Task: estimate the r²SCAN result for an excess Rh atom in non-crystalline TiSi2O6 (charge state q = +3, lowest-energy site per supercell, averaged over supercells) (remark: a learned potential made the glass).
Answer: Bader partial charge of rhodium 1.41 e and spin moment of the whole cell (N↑ − N↓) 0.0 Bohr magnetons

Q: What does DD-r2SCAN give for P on C's site next to interstitial C in 4H-SiC (P63mc) (on the hexagonal site of C, net spin 1 μB at charge 0 and 0 μB at charge -1) (remark: such values missed their lab check)?
A: The emission bandwidth at 0 K for electron capture by a center of charge 0 is 0.37 eV and the emission bandwidth at 0 K for hole capture by a center of charge -1 is 0.42 eV.

Q: What does r2SCAN + one-dimensional multiphonon theory with HSE06 coupling give for the selenium–aluminum complex (SeSi–AlSi) in Si (spin-polarized, total moment 0 μB at charge state +1 and 1 μB at charge state 0) (remark: from an extrapolated curve; other routes probably dominate; such values missed their lab check badly, and real capture can be far faster)?
A: The σ_n(T = 300 K) for direct multiphonon capture of an electron at a defect of charge +1 is 1.4e-14 cm².

Task: estimate the HSE06 ΔSCF on r2SCAN+rVV10 geometries result for an N atom (bonded to 3 H, and to Hf of the surface; donating an H bond to O) of intact adsorbed NH3 on surface-hydroxylated m-HfO2(001) (7.6 OH_br/nm²) (adsorbate coverage of 0.95 per nm²) (remark: not checked against measurements).
Answer: ΔBE(N 1s) vs. gas-phase NH3 (reference N bonded to 3 H) -0.21 eV

Task: estimate the r²SCAN result for Ca on Ga's site next to Fe on Ga's site in β-Ga2O3 (C2/m) (in its lowest form at each charge) (remark: not checked against measurements).
Answer: (0/−) charge transition level above the VBM 1.11 eV, d(E_T − E_V)/dp, 0/-1 level 22 meV/GPa and rate of change with pressure of E_C − E_T for the (0/-1) level 23 meV/GPa

Q: What does PBEsol on r2SCAN geometries give for Ga substituted at the W position in non-crystalline Ru46W28N26 (mean across local environments, one per site) (remark: not checked against measurements; a learned potential made the glass; only 1 site gave a value; sites were chosen for an easy hop of the host's atom)?
A: The binding energy with an adjacent tungsten vacancy, positive when binding is favorable is -0.78 eV and the difference in vacancy-mediated diffusion activation energy from W self-diffusion, taken as barrier difference less vacancy binding energy is -0.25 eV.

Q: What does r2SCAN+rVV10 give for polar orthorhombic (Pca21) HfO2 with Sc on 12.5% of the cation sites and Mo on 6.25% of the cation sites (stress-free, one quasi-random Hf26Sc4Mo2O64 cell, single domain, axis 1 the long one and 3 along the polarization as counted from fluorite)?
A: The clamped-ion piezoelectric constant e33 is 0.61 C/m², the relaxed-ion minus clamped-ion piezoelectric constant e33 is -2.24 C/m² and the elastic stiffness coefficient C33, clamped-ion contribution is 451 GPa.

Task: estimate the G0W0@ωB97X-D3(BJ)//ωB97X-D3(BJ) result for gaseous Ru(C2Me2)(CO)3 (name: (2-butyne)tricarbonylruthenium) (remark: not checked against measurements).
Answer: binding energy of the occupied level numbered 13 from the HOMO, degenerate sets counted once 16.4 eV, binding energy of the occupied level numbered 14 from the HOMO, degenerate sets counted once 18.8 eV, binding energy of the occupied level numbered 15 from the HOMO, degenerate sets counted once 21.7 eV, binding energy of the occupied level numbered 16 from the HOMO, degenerate sets counted once 23.6 eV, binding energy of the occupied level numbered 17 from the HOMO, degenerate sets counted once 24.9 eV and binding energy of the occupied level numbered 18 from the HOMO, degenerate sets counted once 34.5 eV

Q: What does r2SCAN+rVV10 give for B4 SrO with 4 Be_Sr per 16 f.u. (one quasi-random structure, cell and atomic positions fully optimized) (remark: not checked against measurements; the wurtzite cell is probably only metastable; the wurtzite cell's phonons weren't tested)?
A: The polymorph energy relative to rock salt is 109.6 meV per formula unit.

Q: What does ωB97M-V/SMD//B3LYP-D4 give for the fourth intermediate in the aqueous cleavage of the Si-Ge bond of Si(OH)F2-GeH3 (a cluster model of SiGe) by HF2⁻ (3 further explicit waters, etchant at 1 mol/L, associative path; at this point: with the bond broken and a new group on the center)?
A: The central Si atomic charge (IAO) is 2.05 e and the charge of the departing Ge atom in the intrinsic atomic orbital basis is -0.31 e.

Q: What does r²SCAN give for La on Hf's site next to interstitial H in HfSiO4 (I41/amd) (charge 0, C1 symmetry, atom: the defect's H, with 1 O as neighbours)?
A: The on-site IFC along the stiffest principal axis (rest of the lattice fixed) is 36.3 eV/Å², the second-largest eigenvalue of the single-atom Hessian (all other atoms frozen) is 5.44 eV/Å², the smallest eigenvalue of the on-site force-constant matrix with all other atoms held fixed is 1.96 eV/Å² and the ΔZPE (H − D, harmonic approximation) is 89 meV.

Q: What does r2SCAN ΔSCF give for an O atom (of a hydroxyl; neighbours Ga at 1.94 Å (which has 4 O), Zn at 2.04 Å (4 O), Zn at 2.18 Å (2 O); H at 1.005 Å; 1.01 Å from the defect) at interstitial H (charge -1; as a hydroxyl; nearest metals Ga at 2.5 Å, Zn at 2.6 Å, Zn at 2.7 Å, Zn at 2.8 Å and Ga at 2.8 Å) in amorphous Ga-Zn mixed oxide with a molar Ga-to-Zn ratio of 1:2 (remark: a learned potential made the glass; metals trap two of the electrons, and in HSE06 such forms are almost never as stable as charge +1; without the cell's charged background, about 0.2 eV higher per unit of positive charge)?
A: The ΔE_B(O 1s) with respect to the pristine-film O average is 1.48 eV.

Q: What does PBEsol on HSE06 geometries give for a substitutional zinc impurity at the silicon site (ZnSi) in zinc-blende Si0.5Ge0.5 (F-43m, No. 216) (an ordered alloy, charge -1, spin 1/2, about Cs symmetry, nucleus: Zn with 4 Ge at 2.38 to 2.50 Å, part of the defect, 2.5 Å from the atom with the most spin) (remark: probably depends on the cell's size; the isotropic part lacks core polarization)?
A: The ⁶⁷Zn isotropic hyperfine interaction A_iso is -1.45 MHz and the ⁶⁷Zn anisotropic hyperfine constant b (A∥ = a + 2b) is 5.01 MHz.

Q: What does r2SCAN+rVV10//rev-vdW-DF2 give for the reaction Co(iPr-dad)2* → Co(iPr-dad)* + iPr-dad* on Co/Si-terminated CoSi(100) precovered with 0.6 iPr-dad per nm² (1.56 nm² cell, iPr-dad: 1,4-diisopropyl-1,4-diazabutadiene) (remark: the same calculation in rev-vdW-DF2 missed its lab check on clean surfaces' barriers; the energy of spin polarization is rev-vdW-DF2's; close to its periodic image, so may depend on the cell's size; a lower path may have been missed; only an estimate, as no saddle converged; the slab's lower magnetic state isn't used; may be off by tenths of an eV, from the treatment of spin)?
A: The barrier height from the adsorbed reactant to the transition state is 1.65 eV.

Task: estimate the harmonic transition-state theory on optB88-vdW//rev-vdW-DF2 result for the reaction SiBr3Cl* → SiBr3* + Cl* on Si-terminated HfSi(210) (axes b < c < a) (remark: the same calculation in rev-vdW-DF2 missed its lab check on barriers; the path may rise further; only an estimate, as no saddle converged; further bonds break past the saddle).
Answer: 200 °C forward rate constant, log10(k/s⁻¹) 12.2, 300 °C forward rate constant, log10(k/s⁻¹) 12.2, 400 °C forward rate constant, log10(k/s⁻¹) 12.2, log10 of the reverse reaction rate per site in s⁻¹ at unit coverages and 300 °C -9.5 and log10 γ at 300 °C, γ = reaction probability per gas-surface collision 0.0

Q: What does LAK with a full core hole on r2SCAN geometries give for an O atom (neighbours Ga at 1.89 Å (which has 4 O), Zn at 1.93 Å (4 O), In at 2.09 Å (6 O)) in amorphous 3:2:1 indium-gallium-zinc oxide (undefected host, quenched structure no. 5, broadening width 1 eV, energies corrected to reproduce the experimental peak in ZnO) (remark: such values missed their lab check; a learned potential made the glass)?
A: The oxygen K-edge XAS onset (0.25 Mb cross-section threshold) is 531.79 eV, the O K-edge absorption centroid position in the 528–548 eV window is 538.66 eV, the E_peak (O K-edge XAS, peak 1 of 3) is 535.0 eV, the energy of the 2nd of 3 peaks in the O K-edge XANES is 537.7 eV and the photon energy at the 3rd of 3 O K-edge absorption maxima is 541.3 eV.

Task: estimate the ωB97M-V//r2SCAN+rVV10 result for ZrCl4 adsorbed on Ge(100)-(2×1), with one SH and one H on each dimer, and every SH on the same side of the row (coverage 0.78 per nm², intact) (remark: not checked against measurements).
Answer: adsorption energy, negative when adsorption is favourable -1.06 eV

Task: estimate the transition-state theory on RPBE with PBEsol's prefactor result for a single Ag adatom at a B step (with a triangular microfacet) of Rh(111) (remark: the same calculation in r2SCAN+rVV10 missed its lab check on barriers; only a scale, as the barrier is under 3 kT).
Answer: terrace hopping rate per path at 25 °C 8.1e+10 s⁻¹, terrace hopping rate per path at 100 °C 1.4e+11 s⁻¹, terrace hopping rate per path at 250 °C 2.7e+11 s⁻¹ and terrace hopping rate per path at 400 °C 3.8e+11 s⁻¹

Task: estimate the TASK on r2SCAN+rVV10 geometries result for MoSe2 (2H polytype, P63/mmc) containing 6.7×10²⁰ Br atoms per cm³ on 2.08% of its Se lattice sites (bulk layered material, ordered neutral dopants, lattice constants fixed at pristine r2SCAN+rVV10 values, SOC neglected) (remark: not checked against measurements; its carriers are neither clearly free nor bound).
Answer: net magnetic moment per dopant 0.96 Bohr magnetons, local spin moment m_Br 0.03 Bohr magnetons and magnetic moment on the atoms neighboring Br 0.96 Bohr magnetons

Q: What does r2SCAN+rVV10 give for the band of the skeletal bend at N bonded to two C and two Ga (mixed with the skeletal bend at Ga bonded to four N; the lower in wavenumber of 2 such; one mode per cell) at the reacting site after the step Hf(NMe2)4 → Hf(NMe2)3* + NMe2* on bare (10-10) facet of GaN (cell area 1.0 nm²) (remark: not checked against measurements; the product may have lower forms)?
A: The absolute IR intensity A per cell (E-field perpendicular to the surface) is 0.0 km/mol.

Task: estimate the transition-state theory with Eckart tunneling on ωB97M-V//ωB97X-D3(BJ) result for the gas-phase silylation In(CH3)3 + Si2Cl6 → In(SiCl3)(CH3)2 + SiCl3CH3 (remark: not checked against measurements; a lower saddle may exist).
Answer: log10 k_HPL at 100 °C (k in cm³/molecule/s) -29.1, log10 k_HPL at 200 °C (k in cm³/molecule/s) -26.4, log10 k_HPL at 300 °C (k in cm³/molecule/s) -24.5 and log10 k_HPL at 400 °C (k in cm³/molecule/s) -23.2

Task: estimate the r²SCAN result for an O atom (bonded to 4 Zn; 3.18 Å from the defect) at an O vacancy holding two H (charge +2; as one H on metal and a hydroxyl; the missing O was bonded to 2 Ga and 1 Zn; nearest metals Ga at 1.7 Å, Zn at 2.0 Å, Ga at 2.9 Å, Zn at 3.0 Å and Ga at 3.3 Å) in amorphous Ga-Zn mixed oxide with a molar Ga-to-Zn ratio of 1:5 (remark: not checked against measurements; a learned potential made the glass; without the cell's charged background, about 0.2 eV higher per unit of positive charge; with the core hole its sign may differ).
Answer: initial-state contribution to the O 1s binding energy shift from the average over O atoms in the defect-free film 0.45 eV and initial-state O 1s core-level shift (CLS) from the same atom's binding energy in the pristine structure 0.16 eV

Task: estimate the LAK on r2SCAN geometries result for an O atom (bonded to 1 In and 2 Ga at 1.82 to 2.10 Å) (the lower in coupling of 2 such) in amorphous 1:4:1 indium-gallium-zinc oxide (defect-free, melt-quenched sample 4) (remark: such values missed their lab check; a learned potential made the glass).
Answer: ¹⁷O QCC (C_Q) 4.03 MHz

Task: estimate the r2SCAN+rVV10 result for wurtzite ZnO with Na on 25% of the cation sites and Al on 25% of the cation sites (stress-free, one quasi-random Zn24Na12Al12O48 cell).
Answer: calculated density 4.260 g/cm3, effective polar phonon wavenumber perpendicular to c 379 1/cm and effective polar phonon frequency parallel to c 376 1/cm

Q: What does optB88-vdW on rev-vdW-DF2 geometries give for an ordered monolayer of the amine C4H11N (R-NH2 → RNH2*, R = butyl) on pristine Ta(110) (molecules packed at 3.72 per nm², 2 to a cell) (remark: this kind of calculation missed its lab check; such changes were mostly too negative; noisy by about 0.05 eV)?
A: The work function difference (coated minus uncoated) is -2.59 eV.

Q: What does PBEsol give for perovskite-phase CaTiO3 with Na occupying 2 of the Ca sites and Ta occupying 2 of the Ti sites in 8 formula units (one quasi-random structure, cell and atomic positions fully optimized) (remark: not checked against measurements; the perovskite cell's tilts and polarity may come from its cation order)?
A: The total energy relative to the perovskite end members (0.75 CaTiO3 + 0.25 NaTaO3) is 36.5 meV per formula unit.

Q: What does LDA give for TiO2 (anatase, 16 f.u.) with Lu on 1 of the Ti sites and F on 1 of the O sites (lowest-energy configuration found, zero stress, space group Pmm2, ideal anatase axes a ≤ b) (remark: not checked against measurements; functionals disagree on whether it's polar; includes local shifts around the defects)?
A: The average Ti polar off-centering along a is 0.000 angstrom, the polar displacement parallel to b averaged over titanium sites is 0.000 angstrom and the average polar shift of Ti in the c direction is 0.017 angstrom.

Task: estimate the rev-vdW-DF2//r2SCAN+rVV10 result for a neutral Bi atom on Ge's site in Ge(001)-2x1:Cl (1.28 nm² surface cell) (remark: r2SCAN+rVV10 missed its lab check; includes a rearrangement of the surface; other bonds change too; the dopant has lost some of that site's bonds).
Answer: ΔE_seg (L9 → L1, surface layer), <0 favourable -0.91 eV

Q: What does r2SCAN+rVV10 give for the band of the bend of NH bonded to C and Hf (the lower in wavenumber of 2 such; one mode per cell) at the reacting site after the step O-HfCl3* + MeNH2 → O-HfCl2(NHMe)* + HCl (earlier: HfCl4 binds at O-H and loses Cl as HCl) on α-cristobalite SiO2(101) with 4.9 single silanols per nm² (1.6 nm² cell) (remark: the product may have lower forms; less sure, as it couples to atoms that were held)?
A: The contrib. of named motion to band is 68 %.

Q: What does RPBE//rev-vdW-DF2 give for SiH4 on Si-precovered (17.7 nm⁻²), Si-terminated Mo3Si(110) (surface cell area 1.35 nm²) (remark: the same calculation in rev-vdW-DF2 missed its lab check on clean surfaces; the search may have missed a lower arrangement of the layer; it binds differently on the clean surface)?
A: The change in adsorbate binding energy from the clean surface (positive = weakened, negative = strengthened) is 1.01 eV.

Task: estimate the HSE06 result for the nitrogen–lithium complex (NO–LiMg) in MgO (spin-1/2 center with net charge -1 and nearly C4v symmetry).
Answer: combined contribution of all lithium atoms to the net spin magnetisation 0.04 electrons, combined contribution of all magnesium atoms to the net spin magnetisation 0.04 electrons, combined contribution of all nitrogen atoms to the net spin magnetisation 0.80 electrons and combined contribution of all oxygen atoms to the net spin magnetisation 0.12 electrons

Task: estimate the r2SCAN molecular dynamics result for one impact of a neutral 15 eV Ar atom on bare amorphous InGaZnO4 (incident along the normal, aimed at a point 0.1 Å from the highest In atom, on a line that passes 1.69 Å from O at the top and 0.10 Å from In 1.2 Å below the top, slab at 0 K) (remark: not checked against measurements; one trajectory, not a mean; a learned potential made the glass).
Answer: number of lost slab bonds between the atoms that remain, after relaxing 1 and post-relaxation number of new bonds between the remaining slab atoms 7